DFT results

rhombohedral MgTiN2 (space group R-3m, No. 166) was studied in r2SCAN meta-GGA, where its bulk modulus equals 218 GPa.
A (041) slab of orthorhombic Rh5Ga2As (space group Pbam, No. 55) was studied in r2SCAN meta-GGA, where its work function equals 4.80 eV.
orthorhombic GdNiGa4 (space group Cmcm, No. 63) was studied in r2SCAN meta-GGA, where its largest atomic moment equals 7.07 μB, its magnetisation equals 0.00 T, its size of the spin polarisation at Fermi level equals 0.00 % and its lead of parallel spins over the best other order equals -11 meV per magnetic atom.
The (132) surface of Y6RhAg5 (space group Cmmm) was studied in r2SCAN meta-GGA, where its surface energy equals 1.06 J/m2.
Within r2SCAN meta-GGA, hexagonal Ta2V3Si (space group P6_3/mmc, No. 194) is found to have a volume of 14.6 Å³/atom.
cubic Re3Ni (space group Pm-3m, No. 221) was studied in r2SCAN meta-GGA, where its surface energy of the lowest termination of the easiest face equals 2.68 J/m² and its work function of the lowest termination of the easiest face equals 5.41 eV.
Ga incorporated on the Ge sublattice in orthorhombic germanium monosulfide (space group Pnma, No. 62) was studied in the study of a defect (r2SCAN+rVV10, against HSE06's band edges), where its defect's formation energy in mid-gap, under the growth that favours it equals 0.93 eV.
A neutral Ga vacancy in Sc6Ru7Ga16 (space group Fm-3m) (Ga-rich) was studied in r2SCAN meta-GGA, where its formation energy equals 1.51 eV.
orthorhombic neodymium scandate (NdScO3) (space group Pnma, No. 62) was studied in r2SCAN+rVV10, where its elongation of the equilibrium shape equals 1.04, its flatness of the equilibrium shape equals 1.02, its share of the equilibrium shape on its main form of face equals 60 %, its mean surface energy of the equilibrium shape equals 1.60 J/m², its formation energy of a 5 nm particle equals -3.690 eV per atom and its sphericity of the equilibrium shape equals 0.93.
Within r2SCAN+U+rVV10, a (110) slab of cubic TiV2O4 (space group Fd-3m, No. 227) is found to have a surface energy of 2.04 J/m2.
A (211) slab of cubic La3Tl (space group Pm-3m, No. 221) was studied in r2SCAN meta-GGA, where its work function equals 2.95 eV.
Within r2SCAN+rVV10, tetragonal Ag2HgGeTe4 (space group I-42m, No. 121) is found to have a volume of 31.6 Å³/atom.